DFT results

Calculations on ordered ZnSe0.5Te0.5 (Pmn21, #31) with MN12-SX yield a theoretical energy gap of 1.87 eV. Measurements on ZnSe0.5Te0.5 (alloy, F-43m) find a band gap of 2.12 eV.
With MS2, we obtain for LaPtGe3 (I4mm) (remark: doubtful: it includes the strain energy of another functional's geometry) a formation energy per atom of -0.82 eV atom⁻¹.